First-principles data

| crystal | system | theory | remark | net Bader charge of the tungsten atom in the ground state [e] | net Bader charge of the core-ionized tungsten atom, core-hole charge included [e] |
|---|---|---|---|---|---|
| pristine tungsten (110) substrate | surface W atom (bonded to H and 10 W, and to 2 B of the adsorbate; 0.1 Å above the adsorbate-free surface's top heavy atom) beside reacted B2H6 (split into BH3 (on W), BH2 (on W) and H (on W)), adsorption density 0.88 nm⁻² | r²SCAN on r²SCAN+rVV10 geometries | other products may be lower | 0.34 | -0.28 |